Computed values

* diamond-cubic germanium, nearest-neighbor Ga(Ge)–S(Ge) pair, at the measured lattice, charge 0, spin 1/2, about C3v symmetry, nucleus: Ge with 4 Ge at 2.45 Å, 6.11 Å from the atom with the most spin, mean of 6 alike: HSE (remark: the cell is far too small for this state; sensitive to the k-mesh; the isotropic part lacks core polarization) isotropic ⁷³Ge hyperfine constant -17.8 MHz, ⁷³Ge axial hyperfine parameter b (defined by A∥ = a + 2b) -0.43 MHz